First-principles data

Q: What does DFT-PBEsol give for Cd2OS (P3m1, trigonal) (at 0.5 GPa) (remark: without LO-TO splitting)?
A: The maximum zone-center phonon frequency (no LO-TO splitting) is 415 1/cm.

Q: What does DFT-PBEsol give for NiCuAl2 (Cm, monoclinic)?
A: The E_f is -0.40 eV per atom.

Task: estimate the SCAN result for Ti3InN (Pm-3m, cubic).
Answer: volume 14.6 Å³/atom

Task: estimate the MACE-MPA-0 (machine-learned potential) result for CdZn3S2Se2 (Amm2, orthorhombic).
Answer: E_f -0.71 eV per atom

Q: What does DFT-HSE06 give for CrGaNbVO8 (Cm, monoclinic)?
A: The E_f is -2.33 eV per atom.

Q: What does DFT-r2SCAN give for Ba2ScTaO6 (P4/mmm, tetragonal)?
A: The frequency of the lowest Γ-point optical mode (negative values denote imaginary frequencies) is 52.59 1/cm.

Task: estimate the DFT-PBEsol result for CsKNa2Te2 (P4mm, tetragonal).
Answer: θD from elastic constants 149.5 K

Q: What does SOGGA give for Rb2CdCl2Br2 (I4/mmm, tetragonal)?
A: The electron effective mass m* is 0.43 m_0.

Q: What does MACE-MPA-0 (machine-learned potential) give for BaBe2P2 (I4/mmm, tetragonal)?
A: The G_VRH is 37.28 GPa, the aggregate Young's modulus Y (VRH) is 94.65 GPa, the elastic modulus C11 is 152.1 GPa, the elastic modulus C12 is 17.20 GPa, the elastic modulus C13 is 42.28 GPa and the elastic modulus C33 is 109.3 GPa.

Task: estimate the DFT-PBEsol result for Pb4S3O5 (P1, triclinic).
Answer: density of states within about 0.4 eV of the Fermi energy 0.368 states/eV per atom

Task: estimate the BEEF-vdW result for LuAsTe (P4/nmm, tetragonal).
Answer: frequency of the lowest Γ-point optical mode (negative values denote imaginary frequencies) 48.02 1/cm

Task: estimate the HISS+SOC result for BaHBrCl (Pm, monoclinic) (at 2 GPa).
Answer: calculated minimum direct band gap 6.905 eV

Q: What does DFT-r2SCAN give for TaIr2In (I4/mmm, tetragonal)?
A: The density of states within about 0.2 eV of the Fermi energy is 0.248 states/eV per atom, the avg. Fermi velocity vF is 3.687 10⁵ m/s, the intraband plasma energy for polarisation parallel to the c axis is 4.318 eV and the ρ0λ along c is 18.30 10⁻¹⁶ Ω m².

Task: estimate the DFT-r2SCAN result for Al3PAs2 (P3m1).
Answer: volume 22.1 Å³/atom

Task: estimate the DFT-PBEsol result for ZrPdGe (P-6m2, hexagonal) (remark: without LO-TO splitting).
Answer: maximum zone-center phonon frequency (no LO-TO splitting) 242 1/cm

Task: estimate the DFT-PBEsol result for TiPtRhZn (I-4m2, tetragonal) (on the lattice of TiPtNiZn).
Answer: phonon contribution to the basal-plane electrical resistivity at 300 K 15.74 uOhm cm, phonon-limited electrical resistivity ρc at 300 K 4.750 uOhm cm, electron-phonon coupling constant λ 0.218 and 300 K electron mean free path 12.77 nm

Q: What does PET-OMat-S (machine-learned potential) give for ReRh2 (Immm, orthorhombic)?
A: The G_VRH is 153.9 GPa, the aggregate Young's modulus Y (VRH) is 391.2 GPa, the νH is 0.271, the vL (polycrystal) is 5.670 km/s, the vt (polycrystal) is 3.178 km/s and the θD from elastic constants is 434.4 K.

Task: estimate the optPBE-vdW result for Ti2TaNbRu4 (P4/mmm, tetragonal).
Answer: density of states within about 0.2 eV of the Fermi energy 1.084 states/eV per atom

Q: What does MACE-MPA-0 (machine-learned potential) give for TaCuAl4 (P4/mmm, tetragonal)?
A: The G_VRH is 29.42 GPa, the aggregate Young's modulus Y (VRH) is 81.20 GPa, the elastic modulus C11 is 115.5 GPa, the elastic modulus C12 is 113.2 GPa, the elastic modulus C13 is 94.53 GPa and the elastic modulus C33 is 194.6 GPa.

Q: What does DFT-r2SCAN give for SrPdAg4 (P-6m2, hexagonal)?
A: The frequency of the lowest Γ-point optical mode (negative values denote imaginary frequencies) is 57.16 1/cm.

Q: What does MACE-MPA-0 (machine-learned potential) give for Ga2B2N3Sb (R3m, rhombohedral)?
A: The volume is 11.5 Å³/atom.

Task: estimate the DFT-PBEsol result for BiTlF6 (R-3, rhombohedral) (+2.4% biaxial strain in the (10-10) plane, other dimensions held).
Answer: frequency of the lowest Γ-point optical mode (negative values denote imaginary frequencies) 50.10 1/cm, ⟨ε∞⟩ 3.117 and n∞ (orientational average) 1.766

Task: estimate the DFT-PBEsol result for RbZn4P3 (R-3m, rhombohedral) (remark: doubtful: the gap is so narrow that the bands may be inverted).
Answer: orientationally averaged effective hole mass (harmonic average) 0.209 m_0

Q: What does DFT-HSE06 give for NbVRe2 (Fm-3m)?
A: The volume is 14.9 Å³/atom.

Q: What does PBEsol+DMFT give for ScRhCuAu (Pmmm, orthorhombic)?
A: The largest paramagnetic-state d-shell local moment at long times is 0.009 μ_B, the max. instantaneous d moment is 1.137 μ_B and the mass enhancement factor is 1.012.

Task: estimate the WC result for NaAlAsH (P63mc) (-2% uniaxial strain along [11-20]).
Answer: volume 18.4 Å³/atom

Task: estimate the DFT-r2SCAN result for FeNi2S4 (C2/m, monoclinic) (remark: doubtful; without LO-TO splitting).
Answer: maximum zone-center phonon frequency (no LO-TO splitting) 362 1/cm

Task: estimate the DFT (LDA) result for BaLaTe2 (R-3m, rhombohedral) (+2% biaxial strain in the (0001) plane).
Answer: volume 36.1 Å³/atom

Task: estimate the DFT-r2SCAN result for Ca3PbF8 (Pm-3m, cubic) (+0.8% biaxial strain in the (001) plane).
Answer: calculated Eg 5.45 eV

Task: estimate the SOGGA result for KLaS2 (R-3m) (+3% uniaxial strain along [1-100]).
Answer: frequency of the lowest Γ-point optical mode (negative values denote imaginary frequencies) 93.10 1/cm

Task: estimate the OFR2 result for Nb2Pd3 (Immm, orthorhombic) (-1.5% uniaxial strain along [010]).
Answer: density of states within about 0.2 eV of the Fermi energy 0.720 states/eV per atom

Q: What does OFR2 give for CdZn2Se3 (P31m, trigonal) (remark: doubtful: it includes the strain energy of another functional's geometry)?
A: The E_f is -0.71 eV per atom.